Calculated properties

DFT-LDA gives AsLa6Sb2Te3 (space group No. 2) a density of states within about 0.4 eV of the Fermi level of 0.398 states/eV per atom.
hybrid DFT (HSE06) gives neutral interstitial O in FePtSc2 (space group No. 225) (32-atom cell) (remark: doubtful: the cells may be in different spin or electronic states, so their differences needn't come from the stated change) a density of states within about 0.4 eV of the Fermi level of 0.431 states/eV per atom and a net spin moment of the cell of 5.403 μB.
optB88-vdW gives F6MgV (space group No. 148) a density of states within about 0.4 eV of the Fermi level of 0.504 states/eV per atom, a spin polarisation near the Fermi level of 99.86 % and a largest spin moment on one atom of 0.937 μB.
DFT (PBEsol) predicts that a neutral Hf-site vacancy (next to 4 C and 2 N) in C3Hf2NTa2 (space group No. 47) (32-atom cell) has a density of states within about 0.4 eV of the Fermi level of 0.210 states/eV per atom.
LAK predicts that Al12Nb2TiW (space group No. 35) has a density of states within about 0.4 eV of the Fermi level of 0.177 states/eV per atom.
DFT-LDA gives Sr substituting for Ba in BaTaSe3 (space group P63/mmc) (1 in 6) a density of states within about 0.4 eV of the Fermi level of 0.428 states/eV per atom.
DFT (r2SCAN) gives Mg on the Ti site (site 3 of 3) in Al2C2HfTi3 (space group No. 156) (1 in 12) a density of states within about 0.4 eV of the Fermi level of 0.408 states/eV per atom.
OFR2 predicts that Mn on the vanadium site in AlCV2 MAX phase (1 in 16) has a density of states within about 0.4 eV of the Fermi level of 0.594 states/eV per atom.
OFR2 predicts that Ge on the Si site in Al6FeSi2 (space group No. 189) (1 in 6) has a density of states within about 0.4 eV of the Fermi level of 0.368 states/eV per atom.
hybrid DFT (HSE06) gives D022 Al3Ta a density of states within about 0.4 eV of the Fermi level of 0.126 states/eV per atom.
mBEEF gives Hf6ZnGa2 (space group P-62m) a density of states within about 0.4 eV of the Fermi level of 0.938 states/eV per atom.
OFR2 gives Au7Bi (space group No. 225) a density of states within about 0.4 eV of the Fermi level of 0.333 states/eV per atom.
DFT (r2SCAN) gives a neutral Mg-on-Sc antisite in MgScAu2 (space group P63/mmc) (32-atom cell) a density of states within about 0.4 eV of the Fermi level of 0.519 states/eV per atom.
DFT (PBEsol) gives Lu on the W site in hexagonal CW (1 in 18) (remark: doubtful: the average over energy may be far from the value at the Fermi level itself, and can even change the other way) a density of states within about 0.4 eV of the Fermi level of 0.318 states/eV per atom.
DFT (PBEsol) predicts that a neutral Al-site vacancy (next to 4 N) in Al3N2P (space group No. 119) (54-atom cell) has a density of states within about 0.4 eV of the Fermi level of 0.150 states/eV per atom.
DFT (PBEsol) gives neutral interstitial N in CuGaMg3PdY3 (space group No. 143) (27-atom cell) a density of states within about 0.4 eV of the Fermi level of 0.676 states/eV per atom.
DFT (PBEsol) predicts that a neutral Si vacancy in Mg3RhAl3Si2 (space group P31m) (54-atom cell) (remark: doubtful) has a density of states within about 0.4 eV of the Fermi level of 0.298 states/eV per atom.
DFT (PBEsol) gives Fe on the Si site in Hf5Si3 (space group No. 193) (16.7% Fe) a density of states within about 0.4 eV of the Fermi level of 0.709 states/eV per atom, a spin polarisation near the Fermi level of 0.87 %, a net spin moment of the cell of 0.598 μB and a largest spin moment on one atom of 0.646 μB.
hybrid DFT (HSE06) predicts that InLa2Pt4Si3 (space group No. 21) has a density of states within about 0.4 eV of the Fermi level of 0.407 states/eV per atom.
WC gives Lu on the Sc site (8-fold site) in Ge3Sc5 (space group No. 193) (1 in 20) a density of states within about 0.4 eV of the Fermi level of 0.672 states/eV per atom.
r2SCAN+rVV10+SOC predicts that Cd on the Ga site in GaGe4Rh3Y2 (space group No. 115) (1 in 4) has a density of states within about 0.4 eV of the Fermi level of 0.442 states/eV per atom.
MS2 gives cubic Laves phase Cr2Nb a density of states within about 0.4 eV of the Fermi level of 1.026 states/eV per atom.
DFT (r2SCAN) predicts that Hf on the Ta site in NiTa3 (space group No. 223) (1 in 24) has a density of states within about 0.4 eV of the Fermi level of 0.910 states/eV per atom.
optPBE-vdW gives P on the As site (site 3 of 3) in As4AuCu3La2 (space group No. 21) (1 in 12) a density of states within about 0.4 eV of the Fermi level of 0.232 states/eV per atom.
OFR2 predicts that a substitutional Ir atom in fcc Ag (1 in 27) (remark: doubtful) has a density of states within about 0.4 eV of the Fermi level of 0.269 states/eV per atom.
r2SCAN+D4 gives Ga3S4 (space group No. 141) a density of states within about 0.4 eV of the Fermi level of 0.263 states/eV per atom.
DFT (r2SCAN) gives a neutral C interstitial in MgY8S4 (space group C2/m) (26-atom cell) a density of states within about 0.4 eV of the Fermi level of 0.639 states/eV per atom.
vdW-DF3-opt2 gives Cu substituting for Pt in Pt2Sn3 (space group P63/mmc) (8.33% Cu) a density of states within about 0.4 eV of the Fermi level of 0.321 states/eV per atom.
hybrid DFT (HSE06) predicts that Sn on the Mg site in MgRhRuZr (space group No. 99) (1 in 8) has a density of states within about 0.4 eV of the Fermi level of 0.307 states/eV per atom.
mBEEF predicts that Li2PdSb (space group F-43m) has a density of states within about 0.4 eV of the Fermi level of 0.301 states/eV per atom.
DFT (PBEsol) predicts that Nb substituting for Hf in Hf2TiCN2 (space group P-3m1) (1 in 8) has a density of states within about 0.4 eV of the Fermi level of 0.339 states/eV per atom.
hybrid DFT (HSE06) predicts that As on the Sn site in CuPd9Sn2 (space group No. 123) (1 in 4) has a density of states within about 0.4 eV of the Fermi level of 0.543 states/eV per atom.